formula	symmetry	case	theory	remark	result
(0001)-oriented α-Al2O3 with its surface hydroxylated to 15.3 bridging OH per nm²	-	C atom (in C3H8AlO2; bonded to 3 H and C; one of 2 alike) of the adsorbed product of the step O-AlMe(OiPr)* + H2O → O-Al(OH)(OiPr)* + CH4 (earlier: AlMe2(OiPr) monomer binds at O-H and loses Me as CH4), surface concentration Γ = 0.73 nm⁻²	PBEsol ΔSCF on r2SCAN+rVV10 geometries	not checked against measurements; the product may have lower forms	C 1s XPS chemical shift vs. C bonded to 3 H and one C in gaseous Me2Al(OiPr) -1.30 eV
bare W(110)	-	C atom (bonded to 3 H and N; one of 6 alike) of intact adsorbed HfCp(NMe2)3, coverage 0.88 per nm²	PBEsol ΔSCF on r2SCAN+rVV10 geometries	not checked against measurements	C 1s core-level shift relative to C bonded to 3 H and N in gas-phase HfCp(NMe2)3, with the work function of the adsorbate-free surface added -0.34 eV
α-cristobalite SiO2(101) with 4.9 Q³ silanols/nm²	-	C atom (in C6H18N3Zr; bonded to 3 H and N; one of 6 alike) of the adsorbed product of the step O-H* + Zr(NMe2)4 → O-Zr(NMe2)3* + HNMe2, surface concentration Γ = 0.61 nm⁻²	PBEsol ΔSCF on r2SCAN+rVV10 geometries	not checked against measurements; the product may have lower forms	C 1s CLS (reference: C coordinated to 3 H and 1 N in a free Zr(NMe2)4 molecule) -0.34 eV
Ru(0001)-(1×1)-H with H in all fcc hollows	-	C atom (in C5H9N2, which has no bond to the surface; bonded to H, C and N; one of 2 alike) of reacted 1,3-dimethylimidazol-2-ylidene (turned into C5H9N2 (with H from the slab, with no bond to the surface)), surface concentration Γ = 0.99 nm⁻²	RPBE ΔSCF on r2SCAN+rVV10 geometries	not checked against measurements; other products may be lower; the hole is probably overscreened in this small cell; a charge-transfer final state, so the main line may lie higher	core-level C 1s binding-energy shift (relative to C bonded to H, C and N in gaseous IMe, after adding the adsorbate-free surface's work function) 0.42 eV
clean (10-10) surface of AlN	-	C atom (bonded to 2 O, and to N of the surface) of intact adsorbed CO2, surface concentration Γ = 1.08 nm⁻²	r2SCAN ΔSCF on r2SCAN+rVV10 geometries	not checked against measurements; less sure, as electrons probably drifted into a level that the hole pulls down	C 1s BE shift from C with 2 bonded O neighbors in CO2 vapor -3.43 eV; C 1s final-state shift (screening part only) vs. C bonded to 2 O in CO2(g) -3.22 eV
bare RuAl(110)	-	C atom (bonded to 2 H and 2 C; C-C 1.50 to 1.52 Å) of intact adsorbed Ru(EtCp)2, coverage 1.00 per nm²	PBEsol ΔSCF on r2SCAN+rVV10 geometries	not checked against measurements; partly dissociated, with a bond stretched by over 18%; at best metastable, as a reacted form is lower	core-level C 1s binding-energy shift (relative to C bonded to 2 H and 2 C in gaseous Ru(EtCp)2, after adding the adsorbate-free surface's work function) -0.56 eV
clean Mo(110)	-	C atom (bonded to 3 H and In; one of 2 alike) of intact adsorbed InMe3, surface concentration Γ = 0.89 nm⁻²	RPBE ΔSCF on r2SCAN+rVV10 geometries	not checked against measurements; partly dissociated, with a bond stretched by over 18%; at best metastable, as a reacted form is lower	chemical shift ΔEb of the C 1s core level, vacuum-referenced by adding the adsorbate-free surface's work function, relative to C bound to 3 H and In in an isolated In(CH3)3 molecule -1.86 eV
cubic diamond (C)	-	substitutional titanium, charge 0, atom: C with 3 C at 1.53 Å and 1 Ti at 2.06 Å, 2.1 Å from the defect	HSE06 ΔSCF on r2SCAN geometries	such values missed their lab check	C 1s core-level binding energy shift from the defect-free crystal -2.04 eV
bare CoSi2(111), ending in a Si-Co-Si trilayer	-	C atom (in C2H3O; bonded to O and C, and to Co of the surface) of reacted acetic acid (split into C2H3O (on Co and Si) and OH (on Si)), coverage 0.91 per nm²	RPBE ΔSCF on r2SCAN+rVV10 geometries	not checked against measurements; other products may be lower	C 1s CLS (reference: C bonded to 2 O and C in AcOH gas, adsorbate-free surface WF added) -4.83 eV
bare a-InGaZnO4 surface	-	C atom (in CHO2; bonded to H and 2 O) of reacted HCOOH (split into CHO2 (on In and Zn) and H (on O)), surface concentration Γ = 0.86 nm⁻²	PBEsol ΔSCF on r2SCAN+rVV10 geometries	not checked against measurements; one small patch, and a learned potential made the glass; other products may be lower; less sure, as electrons probably drifted into a level that the hole pulls down	C 1s binding energy shift vs. gaseous HCOOH (reference C bonded to H and 2 O) -1.15 eV
clean (100) surface of TiN	-	C atom (in C5H5Ru; bonded to H, 2 C and Ru; one of 5 alike) of the adsorbed product of the step RuCp2 → Ru(C5H5)* + C5H5*, surface concentration Γ = 0.86 nm⁻²	r2SCAN ΔSCF on r2SCAN+rVV10 geometries	not checked against measurements; the product may have lower forms	work-function-corrected C 1s BE shift (adsorbate-free surface Φ added) relative to C bonded to H, 2 C and Ru in gas-phase Ru(C5H5)2 -2.54 eV; initial-state part of the C 1s shift (relative to C bonded to H, 2 C and Ru in gaseous RuCp2, after adding the adsorbate-free surface's work function) -0.48 eV; final-state (screening) part of the C 1s shift (relative to C bonded to H, 2 C and Ru in gaseous RuCp2, after adding the adsorbate-free surface's work function) -2.06 eV
(0001)-oriented β-Si3N4 with surface concentrations of 6.0 × 10¹⁴ NH2/cm² and 6.0 × 10¹⁴ NH/cm²	-	C atom (in C9H21O3Ti; bonded to 3 H and C; one of 6 alike) of the adsorbed product of the step N-H* + Ti(OiPr)4 → N-Ti(OiPr)3* + iPrOH, surface concentration Γ = 0.67 nm⁻²	PBEsol ΔSCF on r2SCAN+rVV10 geometries	not checked against measurements; the product may have lower forms	core-level C 1s binding-energy shift (relative to C bonded to 3 H and C in gaseous Ti(OiPr)4) -1.07 eV
bare monoclinic-phase ZrO2 (-111) substrate	-	C atom (in C6H18N3Zr; bonded to 3 H and N; C-N 1.47 Å; one of 5 alike) of reacted Zr(NMe2)4 (split into C6H18N3Zr (on O and Zr) and C2H6N (on Zr)), surface concentration Γ = 0.75 nm⁻²	PBEsol ΔSCF on r2SCAN+rVV10 geometries	not checked against measurements; other products may be lower	C 1s CLS (reference: C coordinated to 3 H and 1 N in a free Zr(NMe2)4 molecule) -0.26 eV
clean C54 TiSi2(001) surface	-	C atom (in C2H5; bonded to 2 H and C, and to Si of the surface) of reacted GaEt3 (split into C4H10Ga (on Si and Ti) and C2H5 (on Si and Ti)), surface concentration Γ = 0.64 nm⁻²	r2SCAN ΔSCF on r2SCAN+rVV10 geometries	not checked against measurements; the thin slab distorts; the surface is metastable, as it has a lower form; other products may be lower	core-level C 1s binding-energy shift (relative to C bonded to 2 H, C and Ga in gaseous GaEt3, after adding the adsorbate-free surface's work function) -1.47 eV; initial-state part of the C 1s shift (relative to C bonded to 2 H, C and Ga in gaseous GaEt3, after adding the adsorbate-free surface's work function) 0.77 eV; final-state (screening) part of the C 1s shift (relative to C bonded to 2 H, C and Ga in gaseous GaEt3, after adding the adsorbate-free surface's work function) -2.24 eV
hydroxylated (-111) surface of monoclinic HfO2 with 2.3 terminal and 2.3 bridging OH groups per nm²	-	C atom (in C7H9Ru; bonded to 2 H and 2 C) of the adsorbed product of the step O-H* + Ru(EtCp)2 → O-Ru(EtCp)* + EtCpH, surface concentration Γ = 0.76 nm⁻²	HSE06 ΔSCF on r2SCAN+rVV10 geometries	not checked against measurements; the product may have lower forms	core-level C 1s binding-energy shift (relative to C bonded to 2 H and 2 C in gaseous Ru(EtCp)2) -0.16 eV
p(2×2) asymmetric-dimer reconstruction of clean Si(100)	-	C atom (bonded to 3 H and N; one of 8 alike) of intact adsorbed Sn(NMe2)4, surface concentration Γ = 0.85 nm⁻²	HSE06 ΔSCF on r2SCAN+rVV10 geometries	not checked against measurements; at best metastable, as a reacted form is lower	carbon 1s binding energy minus that of carbon bonded to 3 hydrogen atoms and one nitrogen atom in gaseous Sn(NMe2)4 -0.71 eV
clean Rh(111)	-	C atom (in C2H6In; bonded to 3 H and In; one of 2 alike) of the adsorbed product of the step InMe3 → InMe2* + Me*, surface concentration Γ = 1.01 nm⁻²	RPBE ΔSCF on r2SCAN+rVV10 geometries	not checked against measurements; the product may have lower forms	chemical shift ΔEb of the C 1s core level, vacuum-referenced by adding the adsorbate-free surface's work function, relative to C bound to 3 H and In in an isolated In(CH3)3 molecule -1.47 eV
clean Ir(111)	-	C atom (bonded to 2 H, C and Al) of intact adsorbed AlEt3, surface concentration Γ = 0.98 nm⁻²	PBEsol ΔSCF on r2SCAN+rVV10 geometries	not checked against measurements; partly dissociated, with a bond stretched by over 18%	core-level C 1s binding-energy shift (relative to C bonded to 2 H, C and Al in gaseous AlEt3, after adding the adsorbate-free surface's work function) -0.40 eV
clean Cu(111)	-	C atom (in C3H9GeO3; bonded to 3 H and O; one of 3 alike) of reacted Ge(OMe)4 (split into C3H9GeO3 (on Cu) and CH3O (on Cu)), surface concentration Γ = 1.14 nm⁻²	PBEsol ΔSCF on r2SCAN+rVV10 geometries	not checked against measurements; other products may be lower; the hole is probably overscreened in this small cell; a charge-transfer final state, so the main line may lie higher	core-level C 1s binding-energy shift (relative to C bonded to 3 H and O in gaseous Ge(OMe)4, after adding the adsorbate-free surface's work function) -0.84 eV
4H-SiC	-	carbon–boron complex (C_i–B_C), 4H polytype, charge -1, on the C site with 4 Si at 1.89 Å, atom: C with 1 B at 1.45 Å and 3 Si at 1.78 to 1.93 Å, part of the defect	HSE06 ΔSCF on r2SCAN geometries	such values missed their lab check	C 1s BE shift referenced to the mean over C sites in the pristine host -1.97 eV
clean (110) surface of NiAl	-	C atom (bonded to 3 H and Al; one of 2 alike) of intact adsorbed AlMe2(OiPr), surface concentration Γ = 1.08 nm⁻²	r2SCAN ΔSCF on r2SCAN+rVV10 geometries	not checked against measurements	C 1s core-electron binding energy shift (ΔCEBE) from C bonded to 3 H and Al in an isolated AlMe2(OiPr) molecule, with the adsorbate-free slab's work function added -1.93 eV; initial-state part of the C 1s shift (relative to C bonded to 3 H and Al in gaseous AlMe2(OiPr), after adding the adsorbate-free surface's work function) 0.06 eV; final-state (screening) part of the C 1s shift (relative to C bonded to 3 H and Al in gaseous AlMe2(OiPr), after adding the adsorbate-free surface's work function) -1.99 eV
clean NiSi(010) surface (indexed in Pnma with b as the shortest axis)	-	C atom (bonded to H and 2 C; one of 4 alike) of intact adsorbed benzotriazole, surface concentration Γ = 0.89 nm⁻²	PBEsol ΔSCF on r2SCAN+rVV10 geometries	not checked against measurements; the thin slab distorts; the surface is metastable, as it has a lower form	core-level C 1s binding-energy shift (relative to C bonded to H and 2 C in gaseous benzotriazole, 1.38 and 1.41 Å from its heavy neighbours, after adding the adsorbate-free surface's work function) -1.29 eV
BN	No. 216	carbon incorporated on the boron sublattice, charge -1, atom: C with 3 N at 1.48 to 1.49 Å and 1 B at 1.61 Å, part of the defect	PBEsol ΔSCF on r2SCAN geometries	such values missed their lab check	C 1s core-level binding energy shift relative to substitutional C on the N site in charge state -1 5.23 eV